Computed values

Formula & Symmetry & Case & Method & Result \\
\hline
ZrTiN$_2$ & C2 & biaxially strained by -1.5% in the (010) plane & HSEsol & theoretical bandgap energy 0.00 eV \\
Fe2MnPdNi4 & P4/mmm & - & LDA & lowest optical phonon frequency at Γ (imaginary shown as negative) 142.7 cm⁻¹ \\